First-principles data

At the GGA-PBEsol level, PtNi2Si2 [P4/mbm] shows a phonon-limited resistivity at 300 K of 29.6 μΩ cm. At the GGA-PBEsol level, Ta3Mo5 [Cmmm] shows a phonon-limited resistivity at 300 K of 4.4 μΩ cm. According to GGA-PBEsol, Zr2ZnAl3 [P63/mmc] has a phonon-limited resistivity at 300 K of 30.4 μΩ cm. At the GGA-PBEsol level, HfTi2N2 [Immm] shows a phonon-limited resistivity at 300 K of 18.6 μΩ cm. According to r²SCAN, Sc5RuAl4 [P4/mmm] has a phonon-limited resistivity at 300 K of 22.6 μΩ cm. At the GGA-PBEsol level, MgZrCu [P4/nmm] shows a phonon-limited resistivity at 300 K of 17.7 μΩ cm. According to r²SCAN, MgIrPtZn [F-43m] has a phonon-limited resistivity at 300 K of 3.4 μΩ cm. According to GGA-PBEsol, LaRhAl5 [P4/mmm] has a phonon-limited resistivity at 300 K of 11.8 μΩ cm. At the r²SCAN level, CaAlNbIr2 [I-4m2] shows a phonon-limited resistivity at 300 K of 51.4 μΩ cm. According to r²SCAN, Ru2RhNiAl4 [Pmm2] (uniaxial strain ε = -3% along [100]) has a phonon-limited resistivity at 300 K of 4.9 μΩ cm. At the r²SCAN level, Ru2CuNi [P4mm] shows a phonon-limited resistivity at 300 K of 17.1 μΩ cm. According to GGA-PBEsol, ZrHfGe2Sb2 [P4mm] (same cell size and shape as ZrNbGe2Sb2) has a phonon-limited resistivity at 300 K of 16.7 μΩ cm. When PtCu3 (Pm-3m) is measured, the resistivity is 2.7 μΩ cm (ordered L1_2, 298 K, phonon part only, residual resistivity subtracted). At the r²SCAN level, PtCu3 [Pm-3m] shows a phonon-limited resistivity at 300 K of 3.2 μΩ cm. According to r²SCAN, ordered NiGa0.5Al0.5 [P6_3/mmc] has a phonon-limited resistivity at 300 K of 6.9 μΩ cm. At the r²SCAN level, BaRhGe3 [I4mm] shows a phonon-limited resistivity at 300 K of 28.3 μΩ cm. At the r²SCAN level, ZrWGe2Si2 [C2/m] shows a phonon-limited resistivity at 300 K of 18.7 μΩ cm. At the r²SCAN level, La2Rh [P-3m1] shows a phonon-limited resistivity at 300 K of 70.1 μΩ cm. According to r²SCAN, VW [Pm-3m] has a phonon-limited resistivity at 300 K of 7.9 μΩ cm. At the r²SCAN level, TiCu2Ga [F-43m] shows a phonon-limited resistivity at 300 K of 26.0 μΩ cm. According to r²SCAN, MgTi2C [P6_3/mmc] has a phonon-limited resistivity at 300 K of 20.1 μΩ cm. According to GGA-PBEsol, MoB3 [R-3m] has a phonon-limited resistivity at 300 K of 18.7 μΩ cm. Measurements on unstrained Ti2InC (P63/mmc) find a resistivity of 20 μΩ cm (300 K). At the GGA-PBEsol level, Ti2InC [P6_3/mmc] ((10-10) plane strained biaxially by +3.6%) shows a phonon-limited resistivity at 300 K of 14.5 μΩ cm. At the GGA-PBEsol level, NbW6 [R-3m] shows a phonon-limited resistivity at 300 K of 4.4 μΩ cm. According to r²SCAN, NbRh2 [P6_3/mmc] has a phonon-limited resistivity at 300 K of 73.5 μΩ cm.